At the HSE06 level, Ba4PbBr10 (space group #87) shows a density of 4.611 g/cm³, a mean distance to the nearest neighbour of 3.270 Å, a lattice constant a of 12.10 Å, a lattice constant c of 7.655 Å and a mean distance from the Pb site to its 8 nearest neighbours of 3.233 Å.
At the r2SCAN level, RhAlCu2 (space group Pmm2) shows a density of 8.311 g/cm³, a mean distance to the nearest neighbour of 2.521 Å, a lattice constant a of 2.729 Å, a lattice constant b of 8.215 Å, a lattice constant c of 4.580 Å and a mean distance from the Al site to its 12 nearest neighbours of 2.635 Å.
At the r2SCAN level, Fe4MnPd3 (space group P4/mmm) shows a density of 9.126 g/cm³, a mean distance to the nearest neighbour of 2.657 Å, a lattice constant a of 2.714 Å, a lattice constant c of 14.76 Å and a mean distance from the Mn site to its 12 nearest neighbours of 2.663 Å.
At the r2SCAN level, Sc8AsP5Te2 (space group #71) shows a density of 4.262 g/cm³, a mean distance to the nearest neighbour of 2.677 Å, a lattice constant a of 7.723 Å, a lattice constant b of 7.779 Å, a lattice constant c of 10.95 Å and a mean distance from the Te site to its 6 nearest neighbours of 2.858 Å.
At the r2SCAN level, Ir3Pt2Ni (space group #12) shows a density of 20.24 g/cm³, a mean distance to the nearest neighbour of 2.660 Å, a lattice constant a of 11.76 Å, a lattice constant b of 2.725 Å, a lattice constant c of 5.405 Å and a β of the conventional cell of 103.5 °.
At the r2SCAN level, Zr2ScNi3 (space group #71) shows a density of 6.870 g/cm³, a mean distance to the nearest neighbour of 2.626 Å, a lattice constant a of 3.314 Å, a lattice constant b of 4.127 Å, a lattice constant c of 14.26 Å and a mean distance from the Ni site to its first shell of neighbours of 2.851 Å.
At the r2SCAN level, YbPt3B2 (space group #191) shows a density of 15.66 g/cm³ and a lattice constant a of 5.399 Å.
At the r2SCAN level, Co4RuNi (space group #187) shows a density of 9.680 g/cm³, a mean distance to the nearest neighbour of 2.451 Å, a lattice constant a of 2.541 Å, a lattice constant c of 12.14 Å and a mean distance from the Ru site to its 12 nearest neighbours of 2.568 Å.
At the r2SCAN level, Fe2Mn3Pt2Ni (space group #25) shows a density of 11.04 g/cm³, a mean distance to the nearest neighbour of 2.535 Å, a lattice constant a of 2.967 Å, a lattice constant b of 5.944 Å, a lattice constant c of 6.186 Å and a mean distance from the Mn site to its 13 nearest neighbours of 2.759 Å.
According to PBEsol, MnFe5Pd2 (space group #139) has a density of 9.036 g/cm³, a mean distance to the nearest neighbour of 2.547 Å, a lattice constant a of 5.095 Å, a lattice constant c of 7.746 Å and a mean distance from the Pd site to its 8 nearest neighbours of 2.596 Å.
According to r2SCAN, TaFe4Hg (space group #216) has a density of 12.15 g/cm³, a mean distance to the nearest neighbour of 2.572 Å, a lattice constant a of 6.915 Å and a mean distance from the Hg site to its 16 nearest neighbours of 2.900 Å.
At the rev-vdW-DF2 level, Bi2S2Se (space group #160) shows a density of 6.911 g/cm³, a mean distance to the nearest neighbour of 2.842 Å, a lattice constant a of 4.076 Å, a lattice constant c of 28.11 Å and a mean distance from the Bi site to its 6 nearest neighbours of 2.898 Å.
According to r²SCAN+rVV10, GeSnSSe3 (space group #8) has a density of 5.300 g/cm³, a mean distance to the nearest neighbour of 2.545 Å, a lattice constant a of 13.77 Å, a lattice constant b of 3.677 Å, a lattice constant c of 6.365 Å and a β of the conventional cell of 116.5 °.
At the r2SCAN level, Hf4NiPd7Pb4 (space group #215) shows a density of 13.47 g/cm³, a mean distance to the nearest neighbour of 2.841 Å, a lattice constant a of 6.613 Å and a mean distance from the Pb site to its 14 nearest neighbours of 3.054 Å.
According to PBEsol, AgAlSTe (space group #24) has a density of 4.909 g/cm³, a mean distance to the nearest neighbour of 2.435 Å, a lattice constant a of 5.827 Å, a lattice constant b of 6.131 Å, a lattice constant c of 11.16 Å and a mean distance from the Ag site to its 4 nearest neighbours of 2.653 Å.
According to HSE06, Ag2HgGeS2Se2 (space group #42) has a density of 5.904 g/cm³, a mean distance to the nearest neighbour of 2.398 Å, a lattice constant a of 8.062 Å, a lattice constant b of 8.268 Å, a lattice constant c of 12.00 Å and a mean distance from the Hg site to its 4 nearest neighbours of 2.651 Å.
At the r2SCAN level, phi-AgIn2 (+1.5% uniaxial strain along [110]) shows a density of 8.315 g/cm³, a mean distance to the nearest neighbour of 2.929 Å, a shortest distance from In to its first shell of neighbours of 2.948 Å and a longest distance from In to its first shell of neighbours of 3.725 Å.
At the r2SCAN level, Pb2CdSnS4 (space group #44) shows a density of 6.490 g/cm³, a mean distance to the nearest neighbour of 2.774 Å, a lattice constant a of 5.849 Å, a lattice constant b of 5.850 Å and a lattice constant c of 23.14 Å.
At the PBEsol level, Cs2BeSi (space group #63) shows a density of 3.756 g/cm³, a mean distance to the nearest neighbour of 2.839 Å, a lattice constant a of 11.35 Å, a lattice constant b of 7.400 Å, a lattice constant c of 6.380 Å and a mean distance from the Be site to its 2 nearest neighbours of 2.152 Å.
According to r2SCAN, Ta2NbW2V4 (space group #12) has a density of 12.20 g/cm³, a mean distance to the nearest neighbour of 2.654 Å, a lattice constant a of 13.41 Å, a lattice constant b of 3.138 Å, a lattice constant c of 6.998 Å and a β of the conventional cell of 108.4 °.
According to PBEsol, Nb2Fe7 (space group #69) has a density of 8.761 g/cm³, a mean distance to the nearest neighbour of 2.365 Å, a lattice constant a of 4.535 Å, a lattice constant b of 8.250 Å, a lattice constant c of 11.69 Å and a mean distance from the Nb site to its 16 nearest neighbours of 2.817 Å.
According to HSE06, RbNa2P (space group #59) has a density of 2.251 g/cm³, a mean distance to the nearest neighbour of 3.095 Å, a lattice constant a of 4.957 Å, a lattice constant b of 6.685 Å, a lattice constant c of 7.230 Å and a mean distance from the Rb site to its 16 nearest neighbours of 3.937 Å.
At the r2SCAN level, In4N2PAs (space group Aem2) shows a density of 5.975 g/cm³, a mean distance to the nearest neighbour of 2.280 Å, a lattice constant a of 7.873 Å, a lattice constant b of 7.769 Å and a lattice constant c of 10.78 Å.
According to r2SCAN, Ir3Te2 (space group #155) (remark: doubtful) has a density of 13.76 g/cm³.
According to r2SCAN, CdO (space group #225) (-2% biaxial strain in the (001) plane) has a density of 8.341 g/cm³, a mean distance to the nearest neighbour of 2.306 Å, a shortest distance from O to its first shell of neighbours of 2.306 Å, a longest distance from O to its first shell of neighbours of 2.404 Å and a strain normal to the (001) plane of 2.165 %. As measured, unstrained CdO (rock-salt, Fm-3m) has a density of 8.2 g/cm³.